Simulation summary

At the transition-state theory on r2SCAN+rVV10 level, the reaction Hf(OiPr)4 → C12H27HfO4* + H* (by C-H scission; Hf(OiPr)4 = tetraisopropoxohafnium) at a full inhibitor layer of butanethiol (bound by BuSH → C4H9S* + ½ H2; 6.1 per nm²), less one molecule per cell, on bare Cu(111) slab (1.48 nm² supercell, gas pressure 10 Pa) (remark: not checked against measurements; an unconfirmed saddle; with estimated vibrations) shows a log10 of the prefactor of the reaction from the adsorbed state in s⁻¹ (250 °C) of 12.5, a log10 of the rate constant of the reaction from the adsorbed state in s⁻¹ (250 °C) of -5.3 and a log10 of the reaction probability per collision (250 °C) of -17.5.
According to rev-vdW-DF2//r2SCAN+rVV10, tetrakis(dimethylamido)hafnium adsorbed on a full inhibitor layer of (dimethylamino)trimethylsilane (bound by SiMe3(NMe2) → SiC3H9* + C2H6N*; 1.2 per nm²), less one molecule per cell, on W(110) + (2×1)-O(3-fold hollow) at θ = 1/2 (in-plane cell area 1.70 nm²) (remark: not checked against measurements) has a molecular adsorption energy (negative if bound) of -2.34 eV.
According to transition-state theory on optB88-vdW//r2SCAN+rVV10, the reaction CoCp2 → Co(C5H5)* + C5H5* (CoCp2 = bis(cyclopentadienyl)cobalt) at a full inhibitor layer of butanethiol (bound by BuSH → C4H9S* + ½ H2; 5.7 per nm²), less one molecule per cell, on bare Ru(0001) slab (1.57 nm² supercell, gas pressure 10 Pa) (remark: not checked against measurements; an upper limit; from a constrained structure, not a true saddle; the true top may be higher; with estimated vibrations) has a log10 of the rate constant of the reaction from the adsorbed state in s⁻¹ (250 °C) of -5.2.
According to ωB97M-V//r2SCAN+rVV10, (cyclopentadienyl)trimethoxohafnium adsorbed on a full inhibitor layer of acetylacetone (enol) (bound by Hacac + OH* → C5H7O2* + H2O; 3.3 per nm²) on amorphous HfO2 with 6.7 OH per nm² (1.19 nm² cell) (remark: not checked against measurements; one patch of a glass that a learned potential made) has a molecular adsorption energy (negative if bound) of -0.84 eV.
At the transition-state theory on r2SCAN+rVV10 level, the reaction O-H* + Co(iPr-amd)2 → O-Co(iPr-amd)* + HiPr-amd (Co(iPr-amd)2 = bis(N,N'-diisopropylacetamidinato)cobalt) at a full inhibitor layer of (dimethylamino)trimethylsilane (bound by SiMe3(NMe2) + H* → SiC3H9* + C2H7N; 0.7 per nm²) on methyl-functionalized amorphous SiO₂ (model of SiOCH) with 2.8 Si-CH₃/nm² and 1.4 OH/nm² (1.45 nm² supercell, gas pressure 10 Pa) (remark: not checked against measurements; its electronic state is in doubt; one patch of a glass that a learned potential made; the slab may have a lower form; with estimated vibrations) shows a Arrhenius activation energy of desorption of the gaseous product (250 °C) of 0.92 eV, a log10 of the prefactor of desorption of the gaseous product in s⁻¹ (250 °C) of 19.5 and a log10 of the rate constant of desorption of the gaseous product in s⁻¹ (250 °C) of 10.7.
At the transition-state theory on optB88-vdW//r2SCAN+rVV10 level, the reaction Mo(CO)6 → Mo(CO)5* + CO* at a full inhibitor layer of acetic acid (bound by AcOH → C2H3O2* + ½ H2; 5.6 per nm²) on clean TiN(100) (1.78 nm² supercell, gas pressure 10 Pa) (remark: not checked against measurements; with estimated vibrations) shows a log10 of the rate constant of the reaction from the adsorbed state in s⁻¹ (250 °C) of -4.8.
According to optB88-vdW//r2SCAN+rVV10, the reaction O-[C10H23Si]* + MoO2Cl2 → O-MoOCl2(O[C10H23Si])* at a full inhibitor layer of (dimethylamino)dimethyl(octyl)silane (bound by SiMe2(nOct)(NMe2) + H* → SiC10H23* + C2H7N; 2.7 per nm²) on a-Al₂O₃ (7.2 OH/nm²) (in-plane cell area 1.11 nm²) (remark: not checked against measurements; an unconfirmed saddle; one patch of a glass that a learned potential made; the slab has a lower form) has a transition-state energy (relative to the separated reactants) of 0.60 eV and an activation barrier (from the adsorbed state) of 1.42 eV.
According to optB88-vdW//r2SCAN+rVV10, the reaction Mo(cht)(CO)3 → C10H7MoO3* + H* (by C-H scission, and then H2O leaves to the gas, taking the surface's OH with it; Mo(cht)(CO)3 = tricarbonyl(cycloheptatriene)molybdenum) on wz-CoO(0001) with 5.7 bridging OH nm⁻², as a model of the native oxide on cobalt (in-plane cell area 1.40 nm²) (remark: not checked against measurements; this method nearly closes the oxide's gap) has a reaction energy (from the separated reactants to the adsorbed products) of -0.51 eV, a reaction energy (from the separated reactants to the separated products) of 0.33 eV and a desorption energy of the gaseous product of 0.84 eV.